Calculated properties

[HSE06 ΔSCF on r²SCAN+rVV10 geometries] hydroxylated monoclinic ZrO2(-111), with 4.5 bridging OH per nm², surface Zr atom (bonded to 6 O, and to O of the adsorbate; 1.6 Å below the adsorbate-free surface's top heavy atom) beside the adsorbed product of the step OH* + MeSO3H → O3SMe* + H2O, coverage 0.75 per nm² (remark: its lab check passed, but had no case like this; the product may have lower forms; less sure for a transition metal in a compound): core-level Zr 3d5/2 binding-energy shift (relative to the substrate's own line) = -0.28 eV
[r²SCAN ΔSCF on r²SCAN+rVV10 geometries] amorphous SiO2 with 4.1 OH per nm², Zr atom (bonded to 4 N, and to 2 O of the surface) of intact adsorbed Zr(NMe2)4, coverage 0.69 per nm² (remark: not checked against measurements; one small patch, and a learned potential made the glass; the surface is metastable, as it has a lower form; at best metastable, as a reacted form is lower; less sure for a transition metal in a compound): core-level Zr 3d5/2 binding-energy shift (relative to Zr bonded to 4 N in gaseous Zr(NMe2)4) = 0.53 eV, initial-state part of the Zr 3d5/2 shift (relative to Zr bonded to 4 N in gaseous Zr(NMe2)4) = 1.14 eV, final-state (screening) part of the Zr 3d5/2 shift (relative to Zr bonded to 4 N in gaseous Zr(NMe2)4) = -0.61 eV